DFT results

With PBE, we obtain for Sb substituting for Zn in InGaZnO4 (space group R3m) (1 in 4) (remark: doubtful) a substitution energy of 2.5 eV.

With PBE, we obtain for a N$_{\mathrm{C}}$ center in ZnSiCS (space group R3m, #160) (1 in 7) a substitution energy of -1.9 eV.

Calculations on a Ni$_{\mathrm{Ti}}$ center in cubic strontium titanium trioxide (space group Pm$\bar{3}$m, #221) (1 in 8) with r2SCAN+rVV10 yield a substitution energy of 8.2 eV.

Calculations on a Ge$_{\mathrm{As}}$ center (next to 3 Ga and 1 In) in In$_{2}$GaSbAs$_{2}$ (space group P3m1, #156) (1 in 8) with LDA yield a substitution energy of 0.5 eV.

With PBE, we obtain for a Ba$_{\mathrm{K}}$ center (16-fold site) in ordered K$_{0.75}$Li$_{0.25}$Ge (space group Pnma, #62) (1 in 12) (remark: doubtful: it includes the strain energy of another functional's geometry) a substitution energy of -0.2 eV.

Calculations on a Se$_{\mathrm{F}}$ center in lithium fluoride (LiF) (1 in 16) with PBEsol yield a substitution energy of 7.9 eV.

Calculations on an Al$_{\mathrm{Sn}}$ center in Hf$_{2}$CSn MAX phase (1 in 8) with PBEsol yield a substitution energy of 0.2 eV.

Calculations on a Ge$_{\mathrm{N}}$ center (next to 5 Sc and 1 Y) in YSc$_{2}$N$_{3}$ (space group Cmcm, #63) (1 in 12) with r2SCAN yield a substitution energy of 6.1 eV.

Calculations on an O$_{\mathrm{N}}$ center (next to 1 Al and 5 Sc) in ordered Sc$_{0.75}$Al$_{0.25}$N (space group I4/mmm, #139) (1 in 16) with WC (remark: doubtful: it includes the strain energy of another functional's geometry) yield a substitution energy of -2.6 eV.

With PBE+D3(BJ), we obtain for a Br$_{\mathrm{Se}}$ center (next to 3 Pt) in SnPt$_{2}$Se$_{6}$ (space group C2/m, #12) (1 in 18) a substitution energy of 0.6 eV.

With PBE+D4, we obtain for a Te$_{\mathrm{As}}$ center in Mg$_{2}$AsH (space group P4/mmm, #123) (1 in 8) a substitution energy of 0.2 eV.

Calculations on V substituting for Mn in LiCoMnO4 (space group Imma) (1 in 4) with PBE yield a substitution energy of -1.3 eV.